First-principles data

Crystal & Symmetry & Theory & Shear modulus [GPa] & Young's modulus [GPa] \\
\hline
Ni$_{2}$V$_{4}$O$_{9}$ & P$\bar{1}$ & r2SCAN+U & 91 & 237 \\